DFT results

1. MgZrO3 (space group Pm-3m): DFT-LDA average electron effective mass 0.24 m_e